Q: What does MACE-MPA-0 (machine-learned potential) give for Pt2Au3 [I4/mmm, No. 139]?
A: The bulk modulus is 167 GPa.

Q: What does HSE06 give for Sc4RhAu2Ga [R-3m, No. 166]?
A: The bulk modulus is 111 GPa.

Task: estimate the PET-MAD-S 1.6 (machine-learned potential) result for Sr2Au6Sn [Fm-3m, No. 225].
Answer: bulk modulus 67 GPa

Task: estimate the PBEsol result for VPt5Ag2 [I4/mmm, No. 139].
Answer: bulk modulus 221 GPa

Task: estimate the PET-MAD-S 1.6 (machine-learned potential) result for Ga4AlP2As3 [Imm2].
Answer: bulk modulus 69 GPa

Task: estimate the r2SCAN result for Mg2ZrSnO6 [R3].
Answer: bulk modulus 172 GPa

Task: estimate the LDA result for RbBe4As3 [P4/mmm, No. 123].
Answer: bulk modulus 53 GPa

Task: estimate the PBEsol result for Sc5Ag4Si [P4/mmm, No. 123].
Answer: bulk modulus 93 GPa

Q: What does PET-OMat-S (machine-learned potential) give for MgZrAg [P4/nmm]?
A: The bulk modulus is 65 GPa.

Task: estimate the r2SCAN result for Nb3Rh [Cmcm, No. 63].
Answer: bulk modulus 206 GPa

Q: What does PET-OMat-S (machine-learned potential) give for Ag12Bi3Sn [P4/mmm, No. 123]?
A: The bulk modulus is 69 GPa.

Task: estimate the PET-OMAD-S (machine-learned potential) result for Sn3S2Se [C2/c, No. 15].
Answer: bulk modulus 54 GPa